First-principles data

CaY4GaS4 (I4/m), (001) surface by DFT (r2SCAN) (remark: on (001), with the saddle 0.09 eV below the gas) => r2SCAN activation energy for NH3 dissociation from the gas phase 0.00 eV
HfTiC2 (R-3m), (10-14) surface by DFT (r2SCAN) (remark: on (10−14), with the saddle 0.03 eV below the gas) => r2SCAN activation energy for NH3 dissociation from the gas phase 0.00 eV
Ca2AgSi3 (Fmmm, no. 69), (111) surface by DFT (r2SCAN) (remark: on (111), N next to Ag and Ca, H to Ca and Si) => r2SCAN activation energy for NH3 dissociation from the gas phase 0.19 eV, dissociation barrier of adsorbed NH3 (r2SCAN) 1.02 eV, TS energy for NH3 bond scission calculated with the r2SCAN meta-GGA 0.19 eV
ScSn3 (Cmcm), (010) surface by DFT (r2SCAN) (remark: on (010), next to Sn) => r2SCAN activation energy for NH3 dissociation from the gas phase 1.23 eV, dissociation barrier of adsorbed NH3 (r2SCAN) 1.41 eV, TS energy for NH3 bond scission calculated with the r2SCAN meta-GGA 1.23 eV, NH3 dissociated-state energy with the fragments next to each other (r2SCAN meta-GGA) 0.70 eV